Computed values

compound  space group  theory  plasma frequency [eV]  square root of the mean-square Fermi velocity [×10⁵ m/s]  figure of merit ρ_0λ [×10⁻¹⁶ Ω m²]  lowest plasma frequency ω_p [eV]  largest principal plasma frequency [eV]  ρ × λ (best axis) [×10⁻¹⁶ Ω m²]
ordered ScHf0.5Ti1.5N3  C2/m, #12  r2SCAN  5.45  5.79  10.2  5.28  5.74  9.24
Am4S7  P-42m, #111  r2SCAN  3.04  3.21  29.2  0.99  3.66  23.0
CaY2Pd3Al3  Amm2  r2SCAN  3.96  4.51  15.2  3.03  5.30  8.75
Fe5Co3  C2/m, #12  r2SCAN  6.57  7.30  10.0  6.48  6.66  9.90
Ag6Zn5  C2/m  r2SCAN  6.95  10.9  11.6  5.87  7.45  10.3
YAm4N5  I4/m, #87  r2SCAN  2.27  1.93  19.6  1.79  3.00  11.9
TiGeSe  P4/nmm, #129  r2SCAN  2.06  3.54  45.5  0.83  2.46  33.0
Sr2Rh12As7  P-6, #174  r2SCAN  1.83  1.82  30.0  1.72  2.02  24.7
LaHfSn  P4/nmm, #129  r2SCAN  2.35  3.35  32.7  0.87  2.81  23.3
YbTcRhSi2  I-4m2, #119  r2SCAN  2.08  1.57  24.1  1.47  2.33  19.8
Pu5Ir3  I4/mcm, #140  r2SCAN  1.07  0.79  37.8  1.04  1.12  33.4
Ca4MgZn  P4/mmm  r2SCAN  4.34  5.24  14.7  4.11  4.45  14.3
SrNiPuS3  Cmcm, #63  r2SCAN  0.79  0.97  95.3  0.33  1.14  46.3
La4Ir2Cu  C2/m, #12  r2SCAN  2.72  3.31  23.4  2.48  3.04  20.0
La5Ni6In11  Cmmm  r2SCAN  2.02  3.28  43.3  1.29  2.97  22.5
Ni7GeP2  I4/mmm, #139  r2SCAN  4.14  3.77  12.1  2.90  4.63  9.53
La2RuPt3Al4  P-4m2, #115  r2SCAN  3.64  4.03  16.4  2.96  3.93  13.8
MgTiZn6  P4/mmm, #123  r2SCAN  5.50  5.90  10.3  5.25  5.97  8.79
CaSc2Au2  P4/mbm, #127  r2SCAN  2.73  2.72  20.8  2.22  3.53  14.3
Hf2MnAl  P4/mmm, #123  r2SCAN  2.62  4.54  34.2  2.59  2.68  30.3
LaMg5Ag2  Immm, #71  r2SCAN  5.06  6.37  13.1  4.35  5.55  10.8
YCoC2  Cmcm, #63  r2SCAN  1.87  3.72  55.3  1.29  2.43  33.7
V2Fe4Al3  P-3m1, #164  r2SCAN  2.31  2.31  24.0  2.22  2.47  20.7
CaMn3P2  C2/m, #12  r2SCAN  1.63  2.61  50.6  0.34  2.75  18.0